DFT results

PBEsol on HSE06 geometries run on InGaZnO4 (P2/m), Al on Zn's site next to Li on Zn's site, Ga and Zn ordered in rows, charge +1, spin 1/2, about C1 symmetry, nucleus: Ga with 5 O at 1.87 to 2.12 Å, 1.92 Å from the atom with the most spin finished: spin density integrated over the atom's Voronoi cell = -0.007 electrons
r²SCAN run on Al3Ni2 (P-3m1), K diffusion via vacancies, occupying the Al lattice site, associated with a missing Al atom finished: QTAIM (Bader) net atomic charge of K at the saddle point = 0.59 e, magnetic moment of K at the transition state = 0 Bohr magnetons, transition-state relaxation volume = 8.2 Å^3, minimum K-Al distance at the transition state = 2.70 Å, minimum K-Ni distance at the transition state = 2.80 Å
r²SCAN run on MgO, Al on the Mg site complexed with a missing O atom, charge state +1 (remark: such values missed their lab check) finished: O 1s core-electron binding energy shift ΔCEBE referenced to defect-free bulk (initial-state model, mean of 4 atoms at a distance of 2.2 Å from the defect centre) = 0.82 eV, initial-state O 1s core-level binding energy shift relative to the pristine crystal for an atom 3.0 Å from the defect center = 0.83 eV, O 1s core-electron binding energy shift ΔCEBE referenced to defect-free bulk (initial-state model, mean of 3 atoms at a distance of 3.1 Å from the defect centre) = 0.36 eV, initial-state O 1s core-level binding energy shift relative to the pristine crystal for an atom 3.2 Å from the defect center = 0.36 eV, initial-state O 1s core-level binding energy shift relative to the pristine crystal for an atom 3.8 Å from the defect center = 0.36 eV
r²SCAN run on amorphous InZnO_x (In/Zn = 1/1), H atom (of a hydroxyl; nearest O at 0.972 and 1.94 Å; its O has Zn at 2.06 Å (which has 5 O), Zn at 2.14 Å (6 O), In at 2.18 Å (6 O)) at interstitial H (charge +1; as a hydroxyl; nearest metals Zn at 2.5 Å, Zn at 2.5 Å, Zn at 2.5 Å, In at 2.7 Å and In at 2.8 Å) (remark: such values missed their lab check, which had only other elements; a learned potential made the glass; includes a lasting rearrangement of the glass) finished: ²H C_Q = 0.269 MHz, electric field gradient asymmetry parameter = 0.01
r²SCAN with HSE06 band edges + a hydrogenic model with r²SCAN's band mass run on ordered Mg0.5Zn0.5O (Pmc21), interstitial Li, atomically ordered alloy, growth limit most favourable to defect formation, lithium chemical potential of -1.38 eV measured from the element (remark: a lower state may be missing; the host itself is unstable; the chemical potentials are unsure; not checked against measurements) finished: formation energy at the VBM for charge state 0 = 1.83 eV
RPBE//r²SCAN+rVV10 run on GaN(10-10) surface without adsorbates, neutral As atom on N's site, 1.32 nm² supercell (remark: r2SCAN+rVV10 missed its lab check) finished: E_seg (layer 6 → top layer), negative if favorable = -3.22 eV, total-energy difference E_2nd layer − E_6th layer = -0.82 eV, E_seg (layer 6 → layer 3), negative if favorable = -0.53 eV, E_seg(6→4), negative = favourable = -0.10 eV
ωB97M(2) with measured sublimation enthalpies and rev-vdW-DF2's formation energy of the solid run on reaction MoCl5(g) + 11/3 SiH3CH3(g) → MoSi2(s) + 5/3 SiCl3CH3(g) + 9/2 H2(g) + 2 CH4(g) (remark: the same calculation in ωB97M-V missed its lab check) finished: ΔH(298 K) of reaction = -7.20 eV
r²SCAN run on amorphous GaZnO_x (Ga/Zn = 1/5), O atom (bonded to 1 Ga and 3 Zn; 2.92 Å from the defect) at an O vacancy (charge +2; the missing O was bonded to 1 Ga and 3 Zn; nearest metals Zn at 1.8 Å, Zn at 2.1 Å, Zn at 2.3 Å, Ga at 2.5 Å and Zn at 3.2 Å) (remark: such values missed their lab check; a learned potential made the glass) finished: ¹⁷O quadrupole coupling constant (C_Q) = -3.38 MHz, electric field gradient asymmetry parameter = 0.34
PBEsol run on clean Mo(110), band of the in-plane vibration of H bonded to three Mo (mixed with the up-and-down vibration of H bonded to three Mo; 2 modes per cell) at the reacting site after the step OH* → O* + H* (earlier: OH is adsorbed alone), 1.1 nm² surface cell (remark: such values missed their lab check in r2SCAN+rVV10; the product may have lower forms) finished: intensity-weighted band center in the harmonic approximation = 823 cm-1
rev-vdW-DF2 run on amorphous SiO2 with 4.1 OH per nm², band of the antisymmetric C-H stretch of CH2 bonded to C and N (one mode per cell) at the reacting site after the step O-H* + (O)2Hf(NEtMe)2* → (O)3Hf(NEtMe)* + HNEtMe (earlier: Hf(NEtMe)4 binds at O-H and loses NEtMe as HNEtMe, then the grafted group loses NEtMe as HNEtMe to another O-H), 1.5 nm² cell (remark: not checked against measurements; one small patch, and a learned potential made the glass; the product may have lower forms) finished: IR intensity per cell with the field normal to the surface = 14 km/mol
DD-r²SCAN run on ZnO, Cu on the Zn site complexed with N on the O site, most favourable atomic arrangement for each defect charge (remark: not checked against measurements) finished: transition level ε(-1/0) measured from the VBM = 2.01 eV, pressure coefficient of ε(0/-1) − EV = -2 meV/GPa, shift per unit pressure of the (0/-1) trap depth measured from the conduction band edge, EC − ET = 17 meV/GPa
r²SCAN+rVV10 run on a bilayer of GaSe-type GaInTe2 (Te-In-Ga-Te from the bottom) on GaSe-type GaInTe2 (Te-Ga-In-Te from the bottom) in AbbA CbbC stacking, sites lettered from the bottom, anions in capitals (remark: not checked against measurements) finished: VBM relative to the vacuum level above (at 0.15 of the way from Γ to K) = -5.184 eV, fraction of the VBM probability density in layer 1 from the bottom = 50 %, fraction of the VBM probability density in layer 2 from the bottom = 50 %, E_CBM at Γ w.r.t. the vacuum above the top surface = -3.876 eV, proportion of the conduction-band-edge state localised in layer 1 from the bottom = 50 %, proportion of the conduction-band-edge state localised in layer 2 from the bottom = 50 %
HSE06//r²SCAN+rVV10 run on 4H-SiC(11-20), clean before adsorbing 3.7 F nm⁻², reaction HF(g) → F(surface) + 1/2 H2(g), 1.07 nm² supercell (remark: r2SCAN+rVV10 missed its lab check on metals) finished: cumulative average reaction energy up to this coverage, starting from zero = -1.60 eV
RPBE on rescaled r²SCAN geometries run on AlSc (Pm-3m), freestanding NW (wire axis ∥ [100], D = 0.76 nm), 8 atoms/cell, cell formula Al4Sc4 finished: Fermi-level DOS per atom = 0.792 states/(eV atom)
HSE06 ΔSCF on r²SCAN geometries run on GaP, Ag on the Ga site, charge -2, atom: Ga with 4 P at 2.30 to 2.38 Å, 3.8 Å from the defect (remark: such values missed their lab check, which had only other elements; one k-point can split like atoms by about 0.3 eV) finished: Ga 2p binding energy shift with respect to the pristine bulk = -0.70 eV
PW6B95-D3(BJ)//ωB97X-D3(BJ) run on CoI(CO)3···SiH2ICH2CHCH2 product complex formed by gas-phase ligand exchange between Co(CH2CHCH2)(CO)3 and SiH2I2, in the singlet electronic state (remark: not checked against measurements) finished: H_rel (298 K, separated reactants as zero) = -29.3 kJ mol⁻¹